Simulation summary

Within DFT (LDA), GaAl5P5As (Cm, monoclinic) (-1% (001) biaxial strain) is found to have a calculated band-gap energy of 1.24 eV.
Y4CNO2 (I4/mmm, tetragonal) was studied in DFT-PBEsol, where its elastic constant C33 equals 358.8 GPa, its elastic constant C44 equals 105.9 GPa, its Hill-averaged Poisson ratio equals 0.206, its longitudinal acoustic velocity (polycrystalline average) equals 7.234 km s⁻¹, its transverse sound velocity vt of the polycrystalline aggregate equals 4.402 km s⁻¹ and its θD^el equals 596.7 K.